Q: What does DFT-r2SCAN give for RbCuGaSb2O8 (Pm)?
A: The mean atomic volume is 13 Å^3/atom.

Q: What does DFT-r2SCAN give for Y2Ni4Ga3 (Cmce)?
A: The theoretical density is 7.41 g/cm³, the energy above the convex hull of competing phases is 50 meV per atom, the E_coh is 4.48 eV atom⁻¹ and the electronic DOS g(E_F) is 0.55 per eV per atom.

Task: estimate the r2SCAN+U+rVV10 result for the (1 0 0) facet of monoclinic Mo9O23F8 (Pc, monoclinic).
Answer: surface energy γ 0.2 J/m²

Task: estimate the r2SCANh result for orthorhombic Zn2InTi2TaO10 (Pbcm, orthorhombic).
Answer: formation energy from the elements -2.6 eV atom⁻¹

Task: estimate the DFT-r2SCAN result for TaTe2 (I4/mmm) (remark: the magnetic order is undecided).
Answer: net spin moment 0.1 Bohr magnetons per atom

Q: What does DFT-r2SCAN give for monoclinic V4CoNi3Cu4 (P2/m, monoclinic)?
A: The net spin moment is 0.0 Bohr magnetons per atom.

Q: What does DFT-r2SCAN give for MnCo2 (I4/mmm)?
A: The mean atomic volume is 12 Å^3/atom.

Task: estimate the DFT-r2SCAN result for the neutral Fe vacancy (V_{Fe}) in orthorhombic FeCo2NiPt2 (Cmmm, orthorhombic).
Answer: total magnetic moment change ΔM upon vacancy formation -2.41 μB

Q: What does DFT-HSE06 give for cubic In3As5O12 (I-43m, cubic)?
A: The calculated band gap E_g is 3.7 eV.

Q: What does DFT-r2SCAN give for triclinic Fe3Al3Si2 (P-1, triclinic)?
A: The elastic shear modulus is 105 GPa and the modulus of elasticity is 257 GPa.

Task: estimate the G0W0 with spin-orbit coupling result for rhombohedral Ag2TeCl6 (R-3, rhombohedral).
Answer: calculated band gap E_g 3.8 eV

Q: What does r2SCAN+rVV10 give for Li2MgSn2Se4 (R3m)?
A: The theoretical density is 4.84 g/cm³, the energy above the convex hull of competing phases is 63 meV per atom and the E_coh is 3.48 eV atom⁻¹.